Computed values

compound & system & theory & remark & ⁷¹Ga quadrupolar coupling constant C_Q [MHz] \\
\hline
amorphous InGaZnO4 (cooled at 270 K/ps) & Ga atom (bonded to 5 O; 3.37 Å from the defect) at an O vacancy (charge 0; the missing O was bonded to 2 In and 1 Ga; nearest metals In at 1.7 Å, In at 2.1 Å, Ga at 2.4 Å, Ga at 3.1 Å and Ga at 3.4 Å) & LAK on r2SCAN geometries & such values missed their lab check; a learned potential made the glass; the structure isn't a minimum in HSE06 & 12.4 \\